{"formula": "hexagonal BaAl₂O₄", "sg": "P6₃", "xc": "r2SCAN", "dominant Raman mode frequency [1/cm]": 420, "Raman peak area percent (strongest line)": 16, "scattering efficiency per unit path length and solid angle of the strongest Raman peak [×10⁻⁹ per cm per sr]": 14, "total Raman scattering efficiency [×10⁻⁹ per cm per sr]": 87, "average high-frequency dielectric constant ε∞": 2.86}
{"formula": "SrMg₂Pt", "sg": "Cmcm", "xc": "r2SCAN", "median phonon energy weighted by contribution to the resistivity at 77 K [meV]": 9.0}
{"formula": "GaTeCl", "sg": "Pnnm", "case": "electrons", "xc": "HSE06 + SOC", "thermoelectric power (TEP) at 900 K with doping of 1e+18 per cubic centimetre [μV/K]": -709, "thermoelectric power (TEP) at 900 K with doping of 1e+19 per cubic centimetre [μV/K]": -511, "thermoelectric power (TEP) at 900 K with doping of 1e+20 per cubic centimetre [μV/K]": -314, "thermoelectric power (TEP) at 900 K with doping of 1e+21 per cubic centimetre [μV/K]": -135}
{"formula": "BiFeO₃", "sg": "R3m", "xc": "r²SCAN+U", "remark": "has imaginary modes", "largest imaginary phonon frequency [1/cm]": -120, "upper limit of the phonon spectrum [1/cm]": 699, "ωLO,max at Γ [1/cm]": 630}